Computed values

Formula & Space group & Case & Method & Remark & Result \\
\hline
amorphous Mo$_{2}$C with one Mo atom replaced by Ag & - & mean of the per-site values & r2SCAN meta-GGA & not checked against measurements; a learned potential made the glass & substitutional defect formation energy (bulk Ag and bulk Mo reservoirs) 1.95 eV \\
wurtzite GaN & P63mc & Cd on Ga's site next to Fe on Ga's site, charge 0, spin 2, about C1 symmetry, nucleus: Cd with 4 N at 2.16 to 2.24 Å, part of the defect, 3.2 Å from the atom with the most spin & PBEsol on HSE06 geometries & the isotropic part lacks core polarization & A$_{iso}$(¹¹¹Cd) -16.3 MHz; anisotropic ¹¹¹Cd hyperfine coupling constant b (A∥ = a + 2b) -1.37 MHz \\
bare β-Ga2O3(010) & - & etch step COF2(g) → COF (on 1 Ga and 1 O) + F (on 2 Ga), with the surface's Ga-O parted (COF2 breaking its C-F bond), 1.37 nm² cell & r2SCAN+rVV10 & the surface is metastable, as it has a lower form & slab valence band maximum (VBM) including surface states, relative to vacuum, before reaction -6.44 eV; slab LUMO energy vs. vacuum before the reaction step -4.57 eV; shift in the cell's outward dipole moment in the adsorbed-product state, referenced to the surface before the step 0.03 e Å \\
the gas-phase oxidative addition Ir(Me-amd)(CO)2 + CH3CH2I → Ir(Me-amd)(C2H5)I(CO)2 & - & Me-amd: N,N'-dimethylacetamidinate & transition-state theory with Eckart tunneling on PBE0-D3(BJ)//ωB97X-D3(BJ) & the same calculation in ωB97M-V missed its lab check on rates; may be far slower at low pressure; backside and radical paths weren't searched & log₁₀[k$_{∞}$(100 °C)/(cm³ molec⁻¹ s⁻¹)] -36.9; log₁₀[k$_{∞}$(200 °C)/(cm³ molec⁻¹ s⁻¹)] -32.4; log₁₀[k$_{∞}$(300 °C)/(cm³ molec⁻¹ s⁻¹)] -29.4; log₁₀[k$_{∞}$(400 °C)/(cm³ molec⁻¹ s⁻¹)] -27.3 \\
a-InGaZnO$_{4}$ (cooling rate 3 K/ps) & - & Ga atom (bonded to 4 O; 2.32 Å from the defect) at an O vacancy holding two H (charge 0; as two H on metals; the missing O was bonded to 2 In and 2 Zn; nearest metals In at 2.0 Å, Zn at 2.0 Å, Zn at 2.2 Å, In at 2.7 Å and Ga at 3.3 Å) & r2SCAN meta-GGA & not checked against measurements; a learned potential made the glass; with the core hole its sign may differ & Ga 1s binding energy shift without final-state effects, relative to the Ga average in the defect-free film 0.20 eV; Ga 1s binding energy shift without final-state effects, relative to the same atom in the absence of the defect 0.29 eV \\
pristine Ir(111) slab & - & band of the skeletal bend at N bonded to two C and two Ir (mixed with the rock of CH3 bonded to N; the higher in wavenumber of 2 such; one mode per cell) at the reacting site after the step SiMe3* → SiMe2* + Me* (earlier: SiMe3(NMe2) dissociates at its bond to NMe2), slab model with a cell area of 1.0 nm² & r2SCAN+rVV10 & not checked against measurements; the product may have lower forms & I$_{IR}$ per cell (E ⊥ surface) 0.0 km/mol \\
gas-phase ligand exchange Rh(C2H4)2(acac) + SiH2Cl2 → Rh(C2H4)2Cl + SiH2ClOC(CH3)(CHC(CH3)(O)) & - & acac: acetylacetonate & ωB97X-D3(BJ) & - & entropy of reaction at 298 K and 1 bar 30.1 J/(mol K); vibrational zero-point term in Δ$_{r}$H -0.2 kJ/mol \\
alpha-quartz SiO$_{2}$ & #154 & gallium at the silicon position paired with a copper interstitial defect, charge +1, spin 1/2, about C1 symmetry, nucleus: Cu with 4 O at 1.85 to 2.37 Å, part of the defect and with the most spin & PBEsol on HSE06 geometries & transition-metal guests' couplings missed their lab check; the orbital term is left out, and may be large & dipolar ⁶³Cu hyperfine coupling A$_{dip}$ (A∥ = A$_{iso}$ + 2A_dip) -213 MHz \\